monoclinic AgScS₂ (C2) / DFT (PBEsol) / lowest optical phonon at the zone centre (negative if imaginary) 50.84 cm⁻¹ / mean electronic relative permittivity 10.44 / mean lattice thermal conductivity at 300 K 1.461 W/(m K) / mean lattice thermal conductivity at 300 K with a single isotope of each element 1.462 W/(m K) / long-wavelength refractive index (mean over directions) 3.231
BaSr3Mg2Sb4 (Cm) / DFT (PBEsol) / lowest optical phonon at the zone centre (negative if imaginary) 54.47 cm⁻¹
rhombohedral Al₃GaZn₂O₈ (R3̄m), biaxial ε∥ = +2.4%, (0001) plane / DFT (PBEsol) / lowest optical phonon at the zone centre (negative if imaginary) 171.8 cm⁻¹ / mean lattice thermal conductivity at 300 K 18.33 W/(m K) / lattice thermal conductivity across the c axis at 300 K 17.68 W/(m K) / lattice thermal conductivity along the c axis at 300 K 19.63 W/(m K) / mean lattice thermal conductivity at 300 K with a single isotope of each element 18.67 W/(m K)
tetragonal Hg₄MgSe₄Te (I4̄m2) / PET-OMat-S (machine-learned potential) / lowest optical phonon at the zone centre (negative if imaginary) 19.15 cm⁻¹
rhombohedral SmKSe₂ (R3̄m), under 0.5 GPa pressure / CHGNet 0.3.0 (machine-learned potential) / lowest optical phonon at the zone centre (negative if imaginary) 69.54 cm⁻¹
Sn2TiS2Se4 (P-3m1), -1.5% biaxial strain in the (0001) plane / rVV10 / lowest optical phonon at the zone centre (negative if imaginary) -78.85 cm⁻¹
tetragonal Pb₃BaO₄ (I4mm), -0.75% strain applied along the [100] axis / DFT (PBEsol) / lowest optical phonon at the zone centre (negative if imaginary) 56.80 cm⁻¹ / mean electronic relative permittivity 6.154 / long-wavelength refractive index (mean over directions) 2.481
hexagonal CsYO₂ (P6₃/mmc) / r2SCAN meta-GGA / lowest optical phonon at the zone centre (negative if imaginary) -76.03 cm⁻¹ / mean electronic relative permittivity 3.599 / long-wavelength refractive index (mean over directions) 1.897
rhombohedral Ge₂AlTaO₆ (R3̄m) / HSE06 hybrid DFT / lowest optical phonon at the zone centre (negative if imaginary) -88.18 cm⁻¹
Rb2TeO2F4 (I4/m) / SevenNet-l3i5 (machine-learned potential) / lowest optical phonon at the zone centre (negative if imaginary) 59.44 cm⁻¹
orthorhombic ZnRb₂I₃Cl (Immm) / SevenNet-l3i5 (machine-learned potential) / lowest optical phonon at the zone centre (negative if imaginary) -107.7 cm⁻¹
tetragonal Ba₂SeH₂ (I4/mmm), (100) in-plane biaxial strain of +1%, no out-of-plane cell relaxation / DFT (PBEsol) / lowest optical phonon at the zone centre (negative if imaginary) 70.71 cm⁻¹